Simulation summary

When Mg2Y6Ga3Si in I4mm is calculated with HISS, the calculated band gap is 0.00 eV.
We ran HSE on Ga5In2Sb7 in R3m and found that its calculated band gap is 0.31 eV.
We ran r²SCAN+SOC on BiSn3Cd2Au4Sb2 in I-42m and found that its calculated band gap is 0.00 eV.
When SnCdPb2Se4 in R3m is calculated with BLYP (remark: doubtful: this method may have relaxed the cell to another structure than the given one), the calculated band gap is 0.89 eV.
When ordered Ge0.4Sn0.6 in R3m (biaxially strained by +1.5% in the (0001) plane) is calculated with r²SCAN, the calculated band gap is 0.00 eV.
We ran HSE on ordered CdS0.5Te0.5 in P-4m2 (+1.2% [100] uniaxial strain) and found that its calculated band gap is 1.34 eV.
When TaAlSr2O6 in Fm-3m (with the lattice vectors of Ba2AlTaO6) is calculated with DD-r²SCANH, the calculated band gap is 6.15 eV.
We ran DSH on Cd2MgS2Te in P3m1 and found that its calculated band gap is 1.47 eV.
When CuAcOTe in P4/nmm (biaxially strained by +1% in the (001) plane) is calculated with HSE, the calculated band gap is 2.15 eV.
When VAu3Cu2 in P4/mmm is calculated with HISS+SOC (remark: not the ground state; doubtful), the calculated band gap is 0.00 eV.
When ordered Ti0.5Zr0.5Zn in P4/mmm is calculated with HSE, the calculated band gap is 0.00 eV.
We ran GGA-PBEsol on Zn2CdS3 in I-4m2 and found that its calculated band gap is 1.56 eV.